| formula | system | theory | remark | harmonic wavenumber [cm-1] | harmonic wavenumber with D in place of H [cm-1] |
|---|---|---|---|---|---|
| low-cristobalite SiO2(101) (single-silanol coverage: 4.9 nm⁻²) | band of the Si-O stretch of O bonded to Hf and Si (mixed with the Hf-O stretch of O bonded to Hf and Si; one mode per cell) at the reacting site after the step O-HfCl3* + H2S → O-HfCl2(SH)* + HCl (earlier: HfCl4 binds at O-H and loses Cl as HCl), simulation cell of 1.6 nm² | r2SCAN+rVV10 | such values missed their lab check in r2SCAN+rVV10; the product may have lower forms | 1030 | 1032 |